Task: estimate the ωB97X-D3(BJ) result for the Ga(C₂H₅)F₂ + HF → GaF₃ + C₂H₆ protolysis transition state in the gas phase (on the singlet potential energy surface).
Answer: Ga-C distance (breaking bond) 2.09 Å, Mayer bond order of the scissile gallium–carbon bond 0.68, H-F distance (breaking bond) 1.18 Å, Mayer bond order of the scissile hydrogen–fluorine bond 0.42, length of the developing gallium–fluorine bond 1.96 Å and Mayer bond order of the forming Ga-F bond 0.51